Computed values

Within DFT-LDA, PbI₂ (001) (#136) (film thickness 4.7 Å) (remark: doubtful: it includes the strain energy of another functional's geometry) is found to have an E_surf of 0.20 J m-2.
Within DFT (PBE), Zn₂STe (112̄0) (#156) (film thickness 8.1 Å) (remark: doubtful: it includes the strain energy of another functional's geometry) is found to have an E_surf of 0.11 J m-2.
wurtzite BN (112̄0) (film thickness 3.8 Å) was studied in DFT (PBEsol), where its E_surf equals 2.85 J m-2.
Within PET-OMat-S (machine-learned potential), BeZn₄Se₅ (100) (#119) (film thickness 7.9 Å) is found to have an E_surf of 0.31 J m-2.
Within optB88-vdW, the (11-20) surface of TiTaCAl (R3m) (6.1 Å film) (remark: doubtful: it includes the strain energy of another functional's geometry) is found to have an E_surf of 2.64 J m-2.
Within PET-OMAD-S (machine-learned potential), orthorhombic PtSi (100) (film thickness 5.6 Å) is found to have an E_surf of 1.63 J m-2.
Within DFT (PBE), WMoC₂ (101̄0) (#164) (film thickness 7.6 Å) is found to have an E_surf of 2.32 J m-2.
The (001) surface of YNbO4 (P2/c) (5.3 Å film) was studied in MACE-MPA-0 (machine-learned potential), where its E_surf equals 0.75 J m-2.
WC-type NbN (112̄0) (film thickness 5.9 Å) was studied in PET-OMat-S (machine-learned potential), where its E_surf equals 2.68 J m-2.
CoP (100) (#62) (film thickness 10.0 Å) was studied in DFT-LDA (remark: doubtful: it includes the strain energy of another functional's geometry), where its E_surf equals 2.50 J m-2.
MgZn₂Se₃ (010) (#44) (film thickness 12.2 Å) was studied in MACE-MPA-0 (machine-learned potential), where its E_surf equals 0.29 J m-2.
Within WC, the (010) surface of Sc2TiSiO7 (Cm) (8.7 Å film) (remark: doubtful: it includes the strain energy of another functional's geometry) is found to have an E_surf of 1.24 J m-2.
Cu₂O (111) (#224) (film thickness 4.9 Å) was studied in rigid-ion Morse (force field), where its E_surf equals 0.72 J m-2.
Within r2SCAN meta-GGA, NbP₂ (100) (#12) (film thickness 7.7 Å) is found to have an E_surf of 2.27 J m-2.
IrCu₂Al₃ (100) (#65) (film thickness 6.3 Å) was studied in DFT (PBE) (remark: doubtful: it includes the strain energy of another functional's geometry), where its E_surf equals 1.17 J m-2.
Within DFT (PBEsol), WMo₅ (100) (#10) (film thickness 8.2 Å) is found to have an E_surf of 3.43 J m-2.
Within MS2, CsRbSiBrI₅ (010) (#44) (film thickness 11.9 Å) (remark: doubtful: it includes the strain energy of another functional's geometry) is found to have an E_surf of 0.08 J m-2.
Within DFT (PBEsol), the (10-11) surface of Li2SnN2 (P-3m1) (7.6 Å film) (remark: doubtful: it includes the strain energy of another functional's geometry) is found to have an E_surf of 0.87 J m-2.
Within DFT (PBE), MoP₂ (010) (#36) (film thickness 5.6 Å) is found to have an E_surf of 1.27 J m-2.
WGeSi (100) (#65) (film thickness 9.3 Å) was studied in vdW-DF2 (remark: doubtful: it includes the strain energy of another functional's geometry), where its E_surf equals 1.29 J m-2.
Within MACE-MPA-0 (machine-learned potential), the (110) surface of CoCu2Ti (P4mm) (6.4 Å film) is found to have an E_surf of 1.59 J m-2.
The (11-20) surface of GaTaC2 (R3m) (3.4 Å film) was studied in DFT (PBEsol) (remark: doubtful: it includes the strain energy of another functional's geometry), where its E_surf equals 1.93 J m-2.
The (11-20) surface of wurtzite ZnS (P63mc) (11.3 Å film) was studied in revTPSS (remark: doubtful: it includes the strain energy of another functional's geometry), where its E_surf equals 0.38 J m-2.
orthorhombic LaGaO₃ (100) (#62) (film thickness 11.0 Å) was studied in DFT (PBE) (remark: doubtful: it includes the strain energy of another functional's geometry), where its E_surf equals 0.95 J m-2.
Within DFT (PBE), HfTiGe₂ (010) (#38) (film thickness 7.6 Å) is found to have an E_surf of 1.58 J m-2.
Within SevenNet-0 (machine-learned potential), the (0001) surface of Sc3Al (P63/mmc) (9.9 Å film) is found to have an E_surf of 1.11 J m-2.
The (010) surface of VPtNi (Imm2) (9.1 Å film) was studied in DFT (PBE), where its E_surf equals 2.75 J m-2.
Within r2SCAN meta-GGA, CoFe (001) (#67) (film thickness 7.9 Å) (remark: doubtful: it includes the strain energy of another functional's geometry) is found to have an E_surf of 2.66 J m-2.
Within PET-OMat-S (machine-learned potential), the (010) surface of Mg2SnO4 (Pbam) (9.8 Å film) is found to have an E_surf of 0.91 J m-2.
Within DFT-LDA, Sn₂AsI (112̄0) (#166) (film thickness 8.5 Å) is found to have an E_surf of 0.44 J m-2.
Within PET-OMat-S (machine-learned potential), Cd₂HgS₂Se (112̄0) (#156) (film thickness 6.4 Å) is found to have an E_surf of 0.28 J m-2.
Within DFT-LDA, FeNiSi₂ (010) (#31) (film thickness 15.9 Å) (remark: doubtful: it includes the strain energy of another functional's geometry) is found to have an E_surf of 3.44 J m-2.